First-principles data

| crystal | space group | functional | remark | result |
|---|---|---|---|---|
| BaCrP2O7 | P-1 | r²SCAN+U | - | largest phonon frequency in the Brillouin zone 1252 cm-1; frequency of the uppermost LO branch as q → 0 1251 cm-1; first moment of the normalized phonon density of states 470 cm-1; Debye temperature from the first moment of the phonon density of states 902 K; maximum phonon gap 125 cm-1; zero-point vibrational energy 87.4 meV/atom |
| Li2MnBr4 | Cmmm | r²SCAN+U | - | largest phonon frequency in the Brillouin zone 314 cm-1; frequency of the uppermost LO branch as q → 0 314 cm-1; first moment of the normalized phonon density of states 133 cm-1; Debye temperature from the first moment of the phonon density of states 254 K; maximum phonon gap 10 cm-1; zero-point vibrational energy 24.6 meV/atom |
| Ba4As2Se | Fd-3m, no. 227 | r²SCAN+rVV10 | - | largest phonon frequency in the Brillouin zone 172 cm-1; frequency of the uppermost LO branch as q → 0 172 cm-1; first moment of the normalized phonon density of states 93 cm-1; Debye temperature from the first moment of the phonon density of states 179 K; maximum phonon gap 0 cm-1; zero-point vibrational energy 17.4 meV/atom |
| Eu5Ru2O12 | C2/m | r2SCAN | may be too low, without LO-TO splitting | largest phonon frequency in the Brillouin zone 668 cm-1 |
| CrPSeS3 | C2/m, no. 12 | r²SCAN+rVV10 | - | largest phonon frequency in the Brillouin zone 615 cm-1; frequency of the uppermost LO branch as q → 0 615 cm-1; first moment of the normalized phonon density of states 259 cm-1; Debye temperature from the first moment of the phonon density of states 498 K; maximum phonon gap 113 cm-1; zero-point vibrational energy 48.2 meV/atom |
| FeTi2O5 | C2/c | r²SCAN+U | - | largest phonon frequency in the Brillouin zone 858 cm-1; frequency of the uppermost LO branch as q → 0 848 cm-1; first moment of the normalized phonon density of states 369 cm-1; Debye temperature from the first moment of the phonon density of states 708 K; maximum phonon gap 0 cm-1; zero-point vibrational energy 68.6 meV/atom |
| ZnSnO2 | C2/m, no. 12 | r2SCAN | - | largest phonon frequency in the Brillouin zone 601 cm-1; frequency of the uppermost LO branch as q → 0 595 cm-1; first moment of the normalized phonon density of states 272 cm-1; Debye temperature from the first moment of the phonon density of states 523 K; maximum phonon gap 0 cm-1; zero-point vibrational energy 50.7 meV/atom |
| RbAgZrSeS2 | P21/m | r²SCAN+rVV10 | - | largest phonon frequency in the Brillouin zone 334 cm-1; frequency of the uppermost LO branch as q → 0 334 cm-1; first moment of the normalized phonon density of states 157 cm-1; Debye temperature from the first moment of the phonon density of states 301 K; maximum phonon gap 0 cm-1; zero-point vibrational energy 29.1 meV/atom |